formula	symmetry	case	method	remark	total magnetization of the cell [Bohr magnetons]	largest local magnetic moment (spin contribution) [Bohr magnetons]
Li₅CuO₂S	P4/mmm, tetragonal	substitutional As on the S site (AsS), 1 of 4 replaced	r2SCAN+rVV10	doubtful	0.333	0.112